rutile titanium(IV) oxide (P4<sub>2</sub>/mnm, No. 136), neutral carbon interstitial (C<sub>i</sub>), 24-atom cell, O-rich growth conditions | MACE-MPA-0+D3(BJ) (machine-learned potential) | defect formation energy: 4.82 eV
In<sub>5</sub>NP<sub>3</sub>As (010) (Imm2, No. 44), 8.2 Å slab | DFT-PBEsol | ionization potential: 4.92 eV
Zn<sub>4</sub>TeS<sub>2</sub>Se (Pm, No. 6) | DFT (LDA) | mean electron mass: 0.13 electron masses
ordered W<sub>0.75</sub>Mo<sub>0.25</sub>Si<sub>2</sub> (010) (Immm, No. 71), 11.7 Å slab | DFT-PBEsol | surface energy: 2.78 J/m²
ramsdellite manganese(IV) oxide (001), 6.9 Å slab | DFT-PBEsol (remark: not the ground state) | ionization potential: 6.43 eV
orthorhombic tridymite (silicon(IV) oxide) (C222<sub>1</sub>, No. 20) | HSE06@PBE | calculated band gap: 7.46 eV [measured: SiO2 (phase not stated): band gap 9.0 eV (300 K)]
ordered Sc<sub>0.5</sub>Ga<sub>0.5</sub>N (10-10) (R-3m, No. 166), 5.4 Å slab | DFT-PBEsol (remark: doubtful: the cells may differ in a second way, such as a distortion that only some of them made, so their differences needn't come from the stated change) | electron affinity: 2.80 eV
CaMg2AsN (C2/m) | DFT-r2SCAN (remark: doubtful) | mean electronic relative permittivity: 6.192 | long-wavelength refractive index (mean over directions): 2.488
Na3Cl2Br (I4/mmm), (110) surface, 8.6 Å film | PBE0@PBE | electron affinity: 1.19 eV
In<sub>3</sub>GaAlAs<sub>5</sub> (11-20) (R3m, No. 160), 8.4 Å slab | DFT-PBEsol | calculated band gap: 1.06 eV
carborundum (P3m1, No. 156), phosphorus incorporated on the carbon sublattice (PC) (site 5 of 5), 1 in every 20 substituted | RPBE (remark: doubtful) | net spin moment of the cell: 0.212 μB | largest spin moment on one atom: 0.013 μB
β-trisilicon tetranitride (0001), 5.9 Å slab | HSE06@PBE | electron affinity: 3.41 eV [measured: Si3N4 (amorphous): electron affinity 2 eV]